## Ge4SeTe2S (space group Cm)
rVV10 results
energy relative to the composition-weighted average of Ge4SeTe3 and Ge4SeS3 in their Pm forms: 16.33 meV atom⁻¹